According to HSE06, a vacant Zn site in ordered ZnGeAs₀.₅P₁.₅ [C2, no. 5] (remark: further charges may be stable) has a transition level above valence band (+2/+1) of 0.14 eV, a transition level below conduction band (+2/+1) of 1.66 eV, a transition level above valence band (+1/0) of 0.31 eV, a transition level below conduction band (+1/0) of 1.48 eV, a transition level above valence band (0/-2) of 0.42 eV and a transition level below conduction band (0/-2) of 1.38 eV. At the r2SCAN+rVV10 level, the sodium copper protactinium chloride NaCu₂PaCl₈ [P-1, no. 2] shows a calculated band gap of 0.69 eV. At the r2SCAN level, the (100) surface of Sc3InS [Pnma] (ending in Sc over In) shows a work function of 3.48 eV. At the r2SCAN+rVV10 level, the (112) surface of defect chalcopyrite CdGa2Se4 [I-4] (ending in Se over 0.5 Se (out of 2 Se) and Se, from the bulk band edges) shows an ionization potential of 6.72 eV.